{"formula": "GaN", "sg": "Fm-3m", "case": "on the lattice of ScN", "xc": "DFT (PBE)", "remark": "doubtful", "density of states within about 0.2 eV of the Fermi level [states/eV per atom]": 0.093}
{"formula": "MoGeSi", "sg": "P4/mmm", "case": "+1.5% biaxial strain in (001), no Poisson relaxation", "xc": "DFT (PBE)", "density of states within about 0.2 eV of the Fermi level [states/eV per atom]": 0.157, "energy relative to the unstrained cell [meV/atom]": 8.454, "mean in-plane stress, positive in tension [GPa]": 6.217}
{"formula": "Nb3Co3SnGeSi2", "sg": "Pm", "xc": "r2SCAN meta-GGA", "density of states within about 0.2 eV of the Fermi level [states/eV per atom]": 0.774}
{"formula": "Rh2NiCu", "sg": "Cm", "xc": "DFT (PBEsol)", "density of states within about 0.2 eV of the Fermi level [states/eV per atom]": 1.527, "mean Fermi velocity [10⁵ m/s]": 1.982}
{"formula": "NbWCN", "sg": "Pmm2", "case": "-3% (010) biaxial strain", "xc": "r2SCAN meta-GGA", "density of states within about 0.2 eV of the Fermi level [states/eV per atom]": 0.102, "energy relative to the unstrained cell [meV/atom]": 52.10, "mean in-plane stress, positive in tension [GPa]": -26.73}
{"formula": "VMoTe4", "sg": "P-6m2", "xc": "DFT-LDA", "density of states within about 0.2 eV of the Fermi level [states/eV per atom]": 0.535, "spin polarisation near the Fermi level [%]": -6.94, "largest spin moment on one atom [μB]": 0.423}
{"formula": "Pt3TeSe5", "sg": "P3m1", "xc": "PBE+D3(BJ)", "density of states within about 0.2 eV of the Fermi level [states/eV per atom]": 0.300}
{"formula": "Ti4TaGa4Al", "sg": "C2/m", "case": "+2% [001] uniaxial strain", "xc": "DFT (PBE)", "density of states within about 0.2 eV of the Fermi level [states/eV per atom]": 0.678, "energy relative to the unstrained cell [meV/atom]": 2.663, "uniaxial stress, positive in tension [GPa]": 2.892}